Task: estimate the HSE06 hybrid DFT result for a thallium substitutional in diamond cubic Si (Fd3̄m) (charge 0, spin 1/2, about C3v symmetry, nucleus: Si with 4 Si at 2.33 to 2.36 Å, 2.33 Å from the atom with the most spin, mean of 3 alike) (remark: probably depends on the cell's size).
Answer: net spin on the atom (in its Voronoi cell) 0.019 electrons, net p spin on the atom (in its PAW sphere) 0.006 electrons and net d spin on the atom (in its PAW sphere) 0.003 electrons

Task: estimate the r²SCAN on HSE06 geometries result for O on C's site next to a vacancy of Si in 4H-SiC (P63mc) (4H polytype, charge +1, spin 3/2, on the hexagonal site of C and the quasi-cubic site of Si, about Cs symmetry, nucleus: C with 4 Si at 1.88 to 1.90 Å, 2.9 Å from the atom with the most spin, mean of 3 alike) (remark: a state with opposed spins is lower; not HSE06's ground state).
Answer: net spin on the atom (in its Voronoi cell) 0.049 electrons

Task: estimate the DD-PBE0 on HSE06 geometries result for Au on Hf's site in monoclinic HfO2 (P21/c) (charge +2, spin 1/2, about C1 symmetry, nucleus: Au with 6 O at 1.96 to 2.07 Å, part of the defect, 2.86 Å from the atom with the most spin).
Answer: net spin on the atom (in its Voronoi cell) -0.002 electrons